{"formula": "AsLi6O8P", "sg": "P23", "xc": "HSE06@PBE", "calculated band-gap energy [eV]": 6.38}